Calculated properties

formula & method & shear modulus [GPa] & Young's modulus [GPa] & experiment \\
\hline
MgO & r²SCAN+rVV10 & 138 & 326 & shear modulus 130 GPa, Young's modulus 310 GPa (NaCl type, polycrystal) \\